formula; space group; system; method; remark; result
Ta2Ti2NaN5; C2/m; (31-2)-oriented surface; DFT-PBEsol; -; vacuum work function 2.65 eV
CaGeSi; R-3m; -; r2SCAN+rVV10; -; formation energy per atom -0.49 eV atom⁻¹
Hf12PbGe4C6Bi; P-6; -; DFT (LDA); -; "G 97 GPa; tensile modulus 243 GPa"
Ge2MoN4; P21/m; -; DFT-r2SCAN; -; "G 59 GPa; tensile modulus 159 GPa"
GeTa10Mo6Se31; R3m; -; r2SCAN+rVV10; -; "crystal density 7.84 g/cm3; decomposition energy ΔE_d (compound minus competing phases) 44 meV atom⁻¹; cohesive energy (E_coh) 5.13 eV atom⁻¹; density of states at the Fermi level 0.32 per eV per atom"
Mo6HfS8; R-3; -; DFT-r2SCAN; -; calculated E_g 0.48 eV
Al3Ga8ZnAs12; P-42m; -; DFT-r2SCAN; -; "crystal density 4.88 g/cm3; decomposition energy ΔE_d (compound minus competing phases) 21 meV atom⁻¹; cohesive energy (E_coh) 3.35 eV atom⁻¹; density of states at the Fermi level 0.18 per eV per atom"
Sc3YSe6; R3; -; r2SCAN+rVV10; -; "crystal density 4.61 g/cm3; decomposition energy ΔE_d (compound minus competing phases) 51 meV atom⁻¹; cohesive energy (E_coh) 5.29 eV atom⁻¹"
Ta3LiN4; P-3m1; -; DFT-r2SCAN; -; average volume per atom 10.5 Å^3/atom
CsScOCN2; P4/nmm; -; r2SCAN+rVV10; -; calculated direct band gap 2.48 eV
RuTiBiO6; P312; -; DFT-r2SCAN; -; "maximum magnetic moment on an individual atom 1.54 μ_B; magnetisation μ_0M 0.00 T; ferromagnetic stabilization energy relative to the lowest competing magnetic order -32 meV per magnetic atom"
LaTmO2Te; I4mm; (110) surface; DFT-r2SCAN; -; γ_surf 1.05 J/m^2
Pt15OsCo16; P4/mmm; -; DFT-r2SCAN; the magnetic order is undecided; "maximum magnetic moment on an individual atom 2.21 μ_B; magnetisation μ_0M 1.09 T; magnitude of the spin polarisation P at the Fermi energy 60 %; ferromagnetic stabilization energy relative to the lowest competing magnetic order 1 meV per magnetic atom"
Pb4Bi5Te5; Imm2; -; r2SCAN+rVV10; -; average volume per atom 34.4 Å^3/atom
SnB2O5; P21/c; -; the study of doping limits (r2SCAN, against HSE06's band edges); -; "p-type dopability limit above the valence band edge 1.76 eV; n-type doping limit (E_CBM − E_F) -1.16 eV"
Sr4W3S7; Fm-3m; -; DFT-HSE06; -; "calculated direct band gap 1.86 eV; calculated band gap including spin-orbit coupling 1.66 eV"
Sn3Ca4Te7; R-3m; -; r2SCAN+rVV10; -; "G 28 GPa; tensile modulus 69 GPa"
Mo2TeI2; Cmcm; -; DFT-r2SCAN; -; electronic dielectric permittivity ε_el (r2SCAN meta-GGA) 11.62
AlPd4; I4/m; -; DFT-r2SCAN; -; formation energy per atom -0.51 eV atom⁻¹
ScTe2; Pa-3; -; r2SCAN+rVV10; the magnetic order is undecided; net magnetization 0.17 μB per atom
Mo3Ac2S12; C2/c; -; DFT-r2SCAN; -; average volume per atom 27.4 Å^3/atom
In4SbAsP2; I-4; -; DFT-HSE06; -; "calculated direct band gap 0.75 eV; calculated band gap including spin-orbit coupling 0.65 eV"
Mo3Hf2N6; P63/mcm; (11-22)-oriented surface; DFT-r2SCAN; -; γ_surf 1.48 J/m^2
Te16O33; P1; -; derived from HSE06, and from the study of self-trapping (r2SCAN+rVV10, with the carrier's self-interaction removed), with any spin-orbit correction; -; calculated conduction band minimum relative to the small hole polaron level, with any spin-orbit correction to E_g 1.61 eV